crystal & space group & case & theory & result \\
\hline
silver indium arsenide (Ag2InAs) & Pmm2, No. 25 & no spin & r²SCAN+rVV10 & formation energy per atom -0.10 eV atom⁻¹ \\
Ta3Ir3Bi2 & Amm2 & - & r²SCAN+rVV10 & formation energy per atom -0.29 eV atom⁻¹ \\
yttrium titanium nitride (YTiN2) & P63/mmc, No. 194 & - & r²SCAN & formation energy per atom -1.70 eV atom⁻¹ \\
sodium iridium silicide (NaIrSi) & P4/nmm, No. 129 & - & r²SCAN+rVV10 & formation energy per atom -0.52 eV atom⁻¹ \\
cesium lead tin sulfide (Cs8Pb3Sn2S4) & P1, No. 1 & - & r²SCAN+rVV10 & cell volume per atom 42.3 Å³ per atom \\
CsAl(PO4)F & P213 & - & HSEsol & calculated electronic band gap 6.73 eV \\
barium iron oxide (Ba4Fe6O13) & I-43m, No. 217 & - & r²SCAN+U & magnetic moment 0.00 μ_B/atom \\
chromium gallium carbide (Cr3GaC) & Pm-3m, No. 221 & - & r²SCAN & K0 144 GPa \\
Ba4Mn2TaSbO11F & I4mm, No. 107 & - & r²SCAN & K0 147 GPa \\
Zn3InGaN4 & P63mc & - & r²SCAN & ρ_calc 6.43 g/cm³; ΔE vs. competing phases 85 meV/atom; cohesion energy 3.30 eV atom⁻¹; DOS at the Fermi level 0.00 per eV per atom \\
cobalt zirconium oxide (Co3ZrO5) & Pc, No. 7 & - & r²SCAN+U & calculated electronic band gap 1.55 eV \\
BeB2ON2 & P3m1, No. 156 & - & r²SCAN & formation energy per atom -1.80 eV atom⁻¹ \\
TaV2C2 & R-3m & - & r²SCAN & formation energy per atom -0.59 eV atom⁻¹ \\
lithium indium phosphide (Li3InP2) & I-42d, No. 122 & - & r²SCAN & optical dielectric constant calculated with r2SCAN 7.50 \\
MnAuSi2 & Pmmn & - & r²SCAN & highest magnetic moment on any atom 1.84 μ_B; μ0M 0.00 T; absolute DOS spin polarization at EF 0.00 %; energy by which FM order is favored over the best competing order -16 meV per magnetic atom \\
potassium niobium selenide (K2NbSe3) & C2/m, No. 12 & bands: r2scan, kelvin: 600 & r²SCAN+DMFT on the frontier bands at 600 K & instantaneous on-site magnetic moment along a single axis from dynamical mean-field theory applied to the frontier bands 1 μ_B \\